DFT results

LDA gives GaCoLa$_{2}$ in R3m (remark: doubtful: the average over energy may be far from the value at the Fermi level itself, and can even change the other way) a density of states within about 0.2 eV of the Fermi energy of 0.902 states/eV per atom. r2SCAN+rVV10 predicts that Al$_{2}$Ag$_{2}$Sr in I4/mmm has a density of states within about 0.2 eV of the Fermi energy of 0.447 states/eV per atom. HISS predicts that As$_{2}$Te$_{2}$Se in Immm has a density of states within about 0.2 eV of the Fermi energy of 0.305 states/eV per atom. PBEsol+D3(BJ) predicts that SnSTe in P6$_{3}$mc has a density of states within about 0.2 eV of the Fermi energy of 0.301 states/eV per atom. LDA predicts that Sn$_{2}$AlMgBa in I-4m2 (under +1.5% shear between [001] and [100]) has a density of states within about 0.2 eV of the Fermi energy of 0.410 states/eV per atom. LDA predicts that Sn$_{2}$Ge$_{3}$C in Cm has a density of states within about 0.2 eV of the Fermi energy of 0.072 states/eV per atom. GAM gives YB in Cmcm a density of states within about 0.2 eV of the Fermi energy of 0.652 states/eV per atom, an average electron speed at the Fermi level of 4.085 10⁵ m/s, an intraband plasma frequency ω$_{p}$ (isotropic average) of 4.464 eV and a directionally averaged resistivity–mean free path product of 11.99 10⁻¹⁶ Ω m². LDA predicts that WGe$_{2}$ (tungsten digermanide) in P6$_{2}$22 has a density of states within about 0.2 eV of the Fermi energy of 0.290 states/eV per atom.